DFT (r2SCAN) gives AgCoLa<sub>2</sub> [No. 11] (-0.75% uniaxial strain along [010]) an a of 5.897 Å, a b lattice parameter of 4.512 Å, a unit cell dimension c of 8.141 Å, a crystal density of 7.284 g/cm3, a mean distance to the closest neighbouring atom of 2.763 Å and a shortest La–neighbor distance in the first coordination shell of 2.634 Å. DFT-PBEsol gives Cu2PbS2Te [Imm2] (at 1 GPa) an a of 3.882 Å, a b lattice parameter of 13.41 Å, a unit cell dimension c of 5.188 Å, a crystal density of 6.469 g/cm3, a mean distance to the closest neighbouring atom of 2.367 Å and a shortest Cu–neighbor distance in the first coordination shell of 2.191 Å. r²SCAN+D3(BJ) predicts that PtNbS<sub>2</sub>Se<sub>2</sub> [No. 6] (at 4 GPa) has an a of 5.535 Å, a b lattice parameter of 3.475 Å, a unit cell dimension c of 5.866 Å, a crystal density of 7.507 g/cm3, a mean distance to the closest neighbouring atom of 2.450 Å and a shortest Pt–neighbor distance in the first coordination shell of 2.383 Å. DFT (r2SCAN) gives Ga<sub>4</sub>Zn<sub>3</sub>Sr<sub>2</sub>Si [No. 115] an a of 4.320 Å, a unit cell dimension c of 10.75 Å, a crystal density of 5.612 g/cm3, a mean distance to the closest neighbouring atom of 2.705 Å, a shortest Ga–neighbor distance in the first coordination shell of 2.526 Å and a maximum first-shell bond length around gallium of 2.588 Å.